Q: What does r²SCAN on HSE06 geometries give for In at the Ga position paired with Cd at the Ga position (In_{Ga}–Cd_{Ga}) in wurtzite gallium mononitride (P6₃mc, #186) (charge 0, spin 1/2, about Cs symmetry, nucleus: Ga with 4 N at 1.94 to 1.95 Å, 4.36 Å from the atom with the most spin, mean of 2 alike) (remark: the isotropic part lacks core polarization; in a test radical the isotropic part was over 25% off the all-electron value)?
A: The ⁶⁹Ga isotropic hyperfine coupling is -12.9 MHz and the ⁶⁹Ga anisotropic hyperfine parameter b (A∥ = a + 2b) is 0.56 MHz.

Task: estimate the PBEsol on HSE06 geometries result for In on Ga's site next to a vacancy of Ga in β-Ga2O3 (C2/m) (charge -1, spin 1, on the Ga site with 4 O at a mean 1.84 Å and the Ga site with 6 O at a mean 2.00 Å, about Cs symmetry, nucleus: Ga with 6 O at 1.92 to 2.10 Å, 8.52 Å from the atom with the most spin, mean of 2 alike) (remark: the isotropic part lacks core polarization).
Answer: ⁶⁹Ga isotropic hyperfine coupling -47.2 MHz and ⁶⁹Ga anisotropic hyperfine parameter b (A∥ = a + 2b) 0.08 MHz

Task: estimate the PBEsol on HSE06 geometries result for a vacancy on the As sublattice paired with Mg at the Ga position (V_{As}–Mg_{Ga}) in ZB gallium monoarsenide (charge +1, spin 1/2, about C3v symmetry, nucleus: Ga with 3 As at 2.42 to 2.43 Å, with the most spin, mean of 3 alike) (remark: this charge is never the stable one; not fully relaxed; the isotropic part lacks core polarization).
Answer: ⁶⁹Ga isotropic hyperfine coupling 51.0 MHz and ⁶⁹Ga anisotropic hyperfine parameter b (A∥ = a + 2b) 29.3 MHz

Q: What does PBEsol on HSE06 geometries give for S on P's site next to a vacancy of Ga in zinc-blende GaP (F-43m) (charge 0, spin 1, about C3v symmetry, nucleus: Ga with 4 P at 2.36 to 2.38 Å, 2.36 Å from the atom with the most spin, mean of 6 alike) (remark: rough, as it's sensitive to the k-mesh; the isotropic part lacks core polarization)?
A: The ⁶⁹Ga isotropic hyperfine coupling is -2.14 MHz and the ⁶⁹Ga anisotropic hyperfine parameter b (A∥ = a + 2b) is 2.98 MHz.

Q: What does hybrid DFT (HSE06) give for O at the C position paired with Ga at the Si position (O_{C}–Ga_{Si}) in 4H-carborundum (4H polytype, charge 0, spin 1/2, on the hexagonal site of Si and the quasi-cubic site of C, about C1 symmetry, nucleus: Ga with 3 C at 1.96 Å and 1 O at 2.15 Å, part of the defect, 3.37 Å from the atom with the most spin) (remark: the isotropic part lacks core polarization)?
A: The ⁶⁹Ga isotropic hyperfine coupling is 25.7 MHz and the ⁶⁹Ga anisotropic hyperfine parameter b (A∥ = a + 2b) is 9.30 MHz.

Q: What does DD-PBE0 on HSE06 geometries give for a Cu interstitial paired with Ga at the Si position (Cuᵢ–Ga_{Si}) in alpha-quartz silicon(IV) oxide (charge +1, spin 1/2, about C1 symmetry, nucleus: Ga with 4 O at 1.74 to 1.91 Å, part of the defect, 2.8 Å from the atom with the most spin) (remark: the isotropic part lacks core polarization)?
A: The ⁶⁹Ga isotropic hyperfine coupling is -9.26 MHz and the ⁶⁹Ga anisotropic hyperfine parameter b (A∥ = a + 2b) is 0.62 MHz.

Q: What does DD-PBE0 on HSE06 geometries give for O at the N position paired with Ga at the Al position (O_{N}–Ga_{Al}) in 2H-aluminium nitride (charge 0, spin 1/2, about Cs symmetry, nucleus: Ga with 3 N at 1.96 to 1.97 Å, part of the defect and with the most spin) (remark: this charge is never the stable one; the isotropic part lacks core polarization)?
A: The ⁶⁹Ga isotropic hyperfine coupling is 2791 MHz and the ⁶⁹Ga anisotropic hyperfine parameter b (A∥ = a + 2b) is 84.3 MHz.